Calculated properties

Q: What does r2SCAN+rVV10 give for anatase TiO2 with 1 Dy for Ti and 1 interstitial H in 16 formula units (lowest arrangement found, stress-free, space group Pm) (remark: not checked against measurements)?
A: The effective coordination number of Dy is 5.9, the largest displacement of Dy from its ideal site is 0.01 Å, the largest displacement of O from its ideal site is 0.56 Å, the mean bond length of H is 0.972 Å, the shortest bond of H is 0.972 Å and the effective coordination number of H is 1.